r²SCAN run on lithium metaborate (P21) finished: net magnetic moment μ = 0.00 μB/atom
r²SCAN run on CoMnO4H (P21212) finished: net magnetic moment μ = 0.00 μB/atom
HSE06 run on PdBrCl (P-1) finished: calculated band gap = 1.92 eV
HSE06 run on NaCaBiO3 (P31) finished: calculated Eg^dir = 3.50 eV
r²SCAN run on Na2Pb(CO3)2 (R-3) finished: net magnetic moment μ = 0.00 μB/atom
PBE run on Cs2MnI4 (P21/m) finished: calculated band gap = 2.22 eV
r²SCAN+rVV10 run on Cs4PtCO3 (P-6m2) finished: ρ_calc = 5.48 g/cc, formation energy ΔEcp relative to the most competing phases = 37 meV per atom, cohesive energy per atom = 4.13 eV per atom
r²SCAN+U run on MgFe2PdO6 (R3) finished: net magnetic moment μ = 0.00 μB/atom
r²SCAN+U run on Pb2Fe2O5 (I4/mmm) finished: ρ_calc = 6.50 g/cc, formation energy ΔEcp relative to the most competing phases = 79 meV per atom [lab value: Pb2Fe2O5 (tetragonal): density 8180 kg/m³, or 8.18 g/cm³]
r²SCAN+U run on RbCr2F6 (C2/c) finished: mean atomic volume = 15.5 A^3/atom
r²SCAN run on Na3Co2O6 (Fdd2) finished: ρ_calc = 4.10 g/cc, formation energy ΔEcp relative to the most competing phases = 69 meV per atom, cohesive energy per atom = 4.02 eV per atom, electronic density of states at the Fermi level N(EF) = 0.19 per eV per atom
r²SCAN run on CsCu2I3 (Cmcm) finished: ρ_calc = 4.84 g/cc, formation energy ΔEcp relative to the most competing phases = 9 meV per atom, cohesive energy per atom = 2.78 eV per atom [lab value: density 5.01 g/cm³ (single crystal)]